Computed values

compound  space group  theory  lowest zone-centre optic mode frequency (negative when imaginary) [1/cm]
RbCdYF6  P312  BEEF-vdW  64.16